Calculated properties

crystal  system  method  result
clean Ge(111)-2×2 with adatoms  reaction Si3H8(g) → SiH(SiH3)2* + H* (dissociative adsorption; SiH(SiH3)2 goes to the Ge rest atom and H to the Ge adatom) at an adatom and the nearest rest atom (bare Ge and bare Ge), 1.66 nm² cell  r2SCAN+rVV10  difference in zero-point energy between the transition state and the adsorbed state -0.06 eV; ΔE_ZPE of the TS with respect to the separated reactants -0.06 eV; zero-point vibrational energy (ZPVE) correction to the adsorption energy of the reactant before it reacts 0.00 eV; zero-point correction to ΔE_rxn, from the separated reactants to the product -0.03 eV
(101) surface of α-cristobalite SiO2 with 4.9 chlorine atoms per square nanometer  etch step (*O)3SiCl + Cl2(g) → (*O)2SiCl2 + *OCl (Cl2 breaking the Si-O back bond), A_cell = 1.63 nm²  r2SCAN+rVV10  change in zero-point energy from the adsorbed reactant to the transition state -0.02 eV; ΔE_ZPE of the transition state vs. separated reactants 0.00 eV; zero-point vibrational energy (ZPVE) correction to the pre-reaction adsorption energy 0.02 eV; zero-point vibrational energy (ZPVE) contribution to the reaction energy from isolated reactants to product 0.01 eV